DFT results

transition-state theory on optB88-vdW//r²SCAN+rVV10 predicts that the reaction Mo(PhEt)2 → Mo(PhEt)* + PhEt (Mo(PhEt)2 = bis(ethylbenzene)molybdenum) on methyl-functionalized amorphous SiO2 (model of SiOCH) with 2.8 Si-CH3/nm² and 1.4 OH/nm² (cell footprint 1.45 nm², gas pressure set to 10 Pa) (remark: r2SCAN+rVV10 missed its lab check on sticking probabilities; a higher saddle may lie on the way; a lower path may exist; an approximate top, which may be no true saddle; one patch of a glass that a learned potential made; the saddle covers only part of the step; the saddle may be that of another motion; the slab may have a lower form; with estimated vibrations) has a log10 of the rate constant of the reaction from the adsorbed state in s⁻¹ (250 °C) of -8.3.